Calculations on B2 AlRu (110) (4.2 Å thick layer) with DFT-PBEsol yield a density of states within about 0.2 eV of the Fermi energy of 1.555 states/eV per atom.
With DFT (LDA), we obtain for the (0001) surface of Ti3Pb (space group P63/mmc) (9.5 Å film) a density of states within about 0.2 eV of the Fermi energy of 1.555 states/eV per atom.
Calculations on TiTaSi$_4$ (010) (space group Amm2) (7.1 Å thick layer) with r²SCAN+SOC yield a density of states within about 0.2 eV of the Fermi energy of 0.406 states/eV per atom.
With DFT-PBEsol, we obtain for ZrNbC2 (space group R-3m) a density of states within about 0.2 eV of the Fermi energy of 0.314 states/eV per atom and a Fermi velocity averaged over the Fermi surface of 6.306 10⁵ m/s.
Calculations on yttrium dodecaboride (001) (space group Fm$\bar{3}$m) (11.2 Å thick layer) with DFT (LDA) yield a density of states within about 0.2 eV of the Fermi energy of 0.169 states/eV per atom.
Calculations on MoSiC$_2$ (11$\bar{2}$0) (space group P3m1) (6.2 Å thick layer) with DFT-r2SCAN yield a density of states within about 0.2 eV of the Fermi energy of 0.292 states/eV per atom.
Calculations on a slab model of the (001) surface of NiCu$_6$ (thickness ≈ 8 Å, indexed as {311} in the underlying cubic cell) with DFT-PBEsol yield a density of states within about 0.2 eV of the Fermi energy of 0.436 states/eV per atom.
Calculations on TiGeSi (110) (space group F222) (8.4 Å thick layer) with DFT (LDA) yield a density of states within about 0.2 eV of the Fermi energy of 0.585 states/eV per atom.
With DFT-r2SCAN, we obtain for rutile vanadium dioxide (100) (space group P4$_2$/mnm) (9.1 Å thick layer) a density of states within about 0.2 eV of the Fermi energy of 0.646 states/eV per atom.
Calculations on IrCuAl$_2$ (space group Cmme) with rev-vdW-DF2 yield a density of states within about 0.2 eV of the Fermi energy of 0.083 states/eV per atom.
Calculations on a slab model of the (001) surface of tungsten (about 14 Å thick, with tantalum in place of the outermost tungsten) with DFT-PBE yield a density of states within about 0.2 eV of the Fermi energy of 0.910 states/eV per atom.
With DFT (LDA), we obtain for Pd$_3$Li (111) (space group Pm$\bar{3}$m) (9.0 Å thick layer) a density of states within about 0.2 eV of the Fermi energy of 1.120 states/eV per atom.
With DFT-PBEsol, we obtain for the (100) surface of Nb2CN (space group Imm2) (4.5 Å film) a density of states within about 0.2 eV of the Fermi energy of 0.727 states/eV per atom.
Calculations on a slab model of the (110) surface of tin (thickness ≈ 12 Å) with DFT (LDA) yield a density of states within about 0.2 eV of the Fermi energy of 0.575 states/eV per atom.
Calculations on MgHg$_2$ (110) (space group I4/mmm) (10.8 Å thick layer) with DFT-PBEsol (remark: doubtful) yield a density of states within about 0.2 eV of the Fermi energy of 0.338 states/eV per atom.
Calculations on a two-dimensional structure of Ge$_2$C$_3$ (space group R3m) (2L) with rev-vdW-DF2 yield a density of states within about 0.2 eV of the Fermi energy of 0.129 states/eV per atom.